Calculated properties

Q: What does revPBE+D3 give for Mg3P2(111) (Pn-3m) (10.4 Å film) (remark: doubtful: it includes the strain energy of another functional's geometry)?
A: The specific surface energy is 0.64 J/m^2.

Q: What does r²SCAN give for the (010) surface of monoclinic HfO2 (P21/c) (5.2 Å film) (remark: doubtful: it includes the strain energy of another functional's geometry)?
A: The specific surface energy is 2.76 J/m^2.

Task: estimate the PET-OMAD-S (machine-learned potential) result for the (10-10) surface of wurtzite ZnS (P63mc) (9.8 Å film).
Answer: specific surface energy 0.46 J/m^2

Q: What does PET-MAD-S 1.6 (machine-learned potential) give for Tl2TiF6(11-20) (P-3m1) (8.8 Å film)?
A: The specific surface energy is 0.26 J/m^2.

Q: What does GGA-PBE give for HfMoCN(11-20) (P3m1) (4.5 Å film)?
A: The specific surface energy is 2.58 J/m^2.

Q: What does GGA-PBEsol give for the (0001) surface of Hf3Sb (P63/mmc) (5.1 Å film) (remark: doubtful: it includes the strain energy of another functional's geometry)?
A: The specific surface energy is 1.40 J/m^2.

Task: estimate the PET-OMAD-S (machine-learned potential) result for beta-PtI2(010) (P2_1/c) (12.8 Å film).
Answer: specific surface energy 0.42 J/m^2

Q: What does EAM (force field) give for the (100) surface of MoSi2-type Zr2Pd (I4/mmm) (6.6 Å film)?
A: The specific surface energy is 1.60 J/m^2.

Task: estimate the GGA-PBE result for InSb(110) (7.0 Å film).
Answer: specific surface energy 0.38 J/m^2

Task: estimate the r²SCAN result for In2Ga2AlP5(010) (Cm) (6.0 Å film).
Answer: specific surface energy 0.88 J/m^2

Task: estimate the GGA-PBEsol result for Ti2GeSi3(100) (C2) (8.4 Å film).
Answer: specific surface energy 1.93 J/m^2

Q: What does GGA-PBEsol give for PbSn4Se5(110) (I4/mmm) (9.0 Å film) (remark: doubtful)?
A: The specific surface energy is 0.25 J/m^2.

Q: What does PBE+D3 give for SrFCl(11-20) (P6_3/mmc) (8.2 Å film) (remark: doubtful: it includes the strain energy of another functional's geometry)?
A: The specific surface energy is 0.61 J/m^2.

Task: estimate the SevenNet-0 (machine-learned potential) result for GeSiO4(010) (Cmmm) (6.1 Å film).
Answer: specific surface energy 0.72 J/m^2

Task: estimate the SevenNet-l3i5 (machine-learned potential) result for TiCoNi2Al2(010) (Amm2) (4.1 Å film).
Answer: specific surface energy 1.58 J/m^2

Task: estimate the GGA-PBEsol result for the (11-20) surface of ZrTe (P-6m2) (11.4 Å film) (remark: doubtful: it includes the strain energy of another functional's geometry).
Answer: specific surface energy 1.25 J/m^2

Q: What does GGA-PBE give for HfW2TiO8(010) (Cmmm) (3.4 Å film) (remark: doubtful: it includes the strain energy of another functional's geometry)?
A: The specific surface energy is 1.18 J/m^2.

Task: estimate the r²SCAN result for vacancy-ordered double perovskite Rb2SnCl6(111) (5.8 Å film).
Answer: specific surface energy 0.09 J/m^2

Task: estimate the PET-OMAD-S (machine-learned potential) result for half-Heusler TiPtGe(110) (10.5 Å film).
Answer: specific surface energy 2.01 J/m^2

Q: What does GGA-PBEsol give for MnCo(11-20) (P-6m2) (4.9 Å film) (remark: doubtful)?
A: The specific surface energy is 3.78 J/m^2.

Task: estimate the GGA-PBE result for the (010) surface of BaAl2Si2 (Pnma) (4.3 Å film).
Answer: specific surface energy 0.77 J/m^2

Task: estimate the GGA-PBE result for PdNiGeSi(001) (P2_1/m) (6.0 Å film) (remark: doubtful: it includes the strain energy of another functional's geometry).
Answer: specific surface energy 1.20 J/m^2

Task: estimate the GGA-PBE result for the (001) surface of NiAsSe (P213) (11.8 Å film).
Answer: specific surface energy 0.46 J/m^2

Task: estimate the PBE+rVV10L result for bct In(001) (9.2 Å film) (remark: doubtful: it includes the strain energy of another functional's geometry).
Answer: specific surface energy 0.54 J/m^2
As measured, In (I4/mmm) has a mean surface energy of 0.63 J/m² (generally measured just below the melting point).

Task: estimate the r²SCAN result for HfZr2CN2(10-10) (P-3m1) (8.4 Å film) (remark: doubtful: it includes the strain energy of another functional's geometry).
Answer: specific surface energy 2.82 J/m^2

Q: What does GGA-PBE give for WMoN2(100) (Imm2) (5.7 Å film) (remark: doubtful: it includes the strain energy of another functional's geometry)?
A: The specific surface energy is 1.84 J/m^2.

Q: What does GGA-PBEsol give for O3-NaCoO2(11-20) (10.1 Å film)?
A: The specific surface energy is 1.79 J/m^2.

Q: What does r²SCAN give for YInN2(110) (P4/mmm) (4.8 Å film)?
A: The specific surface energy is 0.95 J/m^2.

Q: What does PET-OMat-S (machine-learned potential) give for Pb2TeSe(110) (Pmc2_1) (9.6 Å film)?
A: The specific surface energy is 0.16 J/m^2.

Task: estimate the LDA result for elpasolite Cs2KScCl6(110) (Fm-3m) (11.7 Å film) (remark: doubtful: it includes the strain energy of another functional's geometry).
Answer: specific surface energy 0.23 J/m^2

Task: estimate the GGA-PBEsol result for cubic GeTe(100) (18.0 Å film) (remark: doubtful: it includes the strain energy of another functional's geometry).
Answer: specific surface energy 0.22 J/m^2

Q: What does SCAN give for the (010) surface of Co2Ag2Al3 (Cm) (5.7 Å film) (remark: doubtful: it includes the strain energy of another functional's geometry)?
A: The specific surface energy is 1.87 J/m^2.